Calculated properties

Calculations on the (11-20) LiNbO3-type magnesium titanate surface (t_film = 5.1 Å) with LDA yield a calculated minimum vertical band gap of 3.368 eV. Experimentally, bulk MgTiO3 (R-3) has a band gap of 3.7 eV (298 K).
Calculations on Rh substituting for Ir in Mg4IrZn in I4/m (1 in 10) with PBEsol yield a DOS within ~0.4 eV of EF of 0.432 states/eV per atom.